{"compound": "diffusion of the interstitial H along the Σ5 (210)[001] symmetric tilt grain boundary in CsCl-type NiAl", "method": "RPBE", "remark": "not checked against measurements", "defect formation energy at the boundary minus that of the same defect in bulk NiAl [eV]": -0.62}
{"compound": "diffusion of the Al vacancy along the metastable form of the coincidence interface of NiAl(110) with N-terminated wurtzite AlN(000-1)", "system": "near-coincidence 8:11 cell, rotated through 12.4°, AlN layer under 3.7% and -2.7% in-plane strain", "method": "r2SCAN meta-GGA", "remark": "this method missed its lab check; an idealized interface; the clean interface may be only metastable", "defect formation energy at the boundary minus that of the same defect in bulk NiAl [eV]": -1.55}